Calculations on a surface Si atom (bonded to 4 Ni and Si, and to C of the adsorbate; 0.2 Å above the adsorbate-free surface's top heavy atom) beside reacted AlEt3 (split into C4H10Al (on Ni) and C2H5 (on Si)) on bare Pnma-NiSi(010) (shortest cell edge along b) (coverage 0.89 per nm²) with PBEsol ΔSCF on r²SCAN+rVV10 geometries (remark: its lab check passed, but had no case like this; the thin slab distorts; the surface is metastable, as it has a lower form; other products may be lower) yield a core-level Si 2p3/2 binding energy (from the Fermi level, calibrated to one measured line) of 99.65 eV and a core-level Si 2p3/2 binding-energy shift (relative to the substrate's own line) of -0.11 eV.

With r²SCAN ΔSCF on r²SCAN+rVV10 geometries, we obtain for a surface Si atom (bonded to 3 Si, and to C of the adsorbate; 1.9 Å below the adsorbate-free surface's top heavy atom) beside reacted HfCp2Me2 (split into C11H13ClHf (with Cl from the slab, with no bond to the surface) and CH3 (on Si)) on Cl–Si(100)(2×1) with one Si–Cl bond per dimer atom (coverage 0.85 per nm²) (remark: its lab check passed, but had no case like this; other products may be lower) a core-level Si 2p3/2 binding energy (from the vacuum level of the adsorbate-free surface, calibrated to one measured line) of 105.07 eV, a core-level Si 2p3/2 binding-energy shift (relative to the substrate's own line) of 0.14 eV, an initial-state part of the Si 2p3/2 shift (relative to the substrate's own line) of -0.10 eV and a final-state (screening) part of the Si 2p3/2 shift (relative to the substrate's own line) of 0.24 eV.

With PBEsol ΔSCF on r²SCAN+rVV10 geometries, we obtain for a surface Si atom (bonded to F and 3 N; 1.3 Å below the surface's top heavy atom; one of 9 alike) of β-Si3N4(0001) with 6.0 F and 6.0 NH per nm² (remark: its lab check passed, but had no case like this) a core-level Si 2p3/2 binding energy (from the vacuum level, calibrated to one measured line) of 107.25 eV and a core-level Si 2p3/2 binding-energy shift (relative to the substrate's own line) of 0.63 eV.

With r²SCAN ΔSCF on r²SCAN+rVV10 geometries, we obtain for a surface Si atom (bonded to 3 Co and Si, and to Cl and Ti of the adsorbate; level with the adsorbate-free surface's top heavy atom) beside reacted TiCl4 (split into Cl3Ti (on Co and Si) and Cl (on Co and Si)) on CoSi2(111) (bare, Si-Co-Si termination) (coverage 0.91 per nm²) (remark: its lab check passed, but had no case like this; other products may be lower) a core-level Si 2p3/2 binding energy (from the Fermi level, calibrated to one measured line) of 99.61 eV, a core-level Si 2p3/2 binding-energy shift (relative to the substrate's own line) of 0.22 eV, an initial-state part of the Si 2p3/2 shift (relative to the substrate's own line) of 0.26 eV and a final-state (screening) part of the Si 2p3/2 shift (relative to the substrate's own line) of -0.04 eV.